DFT results

Al₂SbP (P4̄m2) by PBE+D3(BJ) -> formation energy referenced to the F4̄3m phases of AlP and AlSb 74.87 meV per atom